Calculated properties

* La3O4Br in P4/mmm, No. 123: PET-MAD-S 1.6 (machine-learned potential) K_0 61 GPa
* Pd2In3 in P-3m1, No. 164: HISS density of states within about 0.2 eV of the Fermi energy 0.219 states/eV per atom
* W3Ga in Pm-3n, No. 223: DFT-HSE06 calculated energy band gap 0.00 eV
* MgRhNi2C in P4/mmm, on the lattice of MgCoNi2C: OFR2 density of states within about 0.2 eV of the Fermi energy 0.408 states/eV per atom, max. atomic spin moment m_s 0.001 Bohr magnetons